First-principles data

| Compound | Space group | Case | Method | Remark | ΔE_f [eV atom⁻¹] |
|---|---|---|---|---|---|
| Co4LiGaGe2 | P4/mmm | 1 + 1 superlattice | optPBE-vdW | - | -0.19 |
| LaRu2AsSi | I4mm | - | PBEsol | - | -0.88 |
| monoclinic Cu₂Pt₂IrCo | C2/m | 1/1 superlattice | r2SCAN | doubtful: it includes the strain energy of another functional's geometry | -0.04 |
| monoclinic MoNbTaZrS₈ | Cm | 1/1 superlattice | optPBE-vdW | doubtful: it includes the strain energy of another functional's geometry | -1.18 |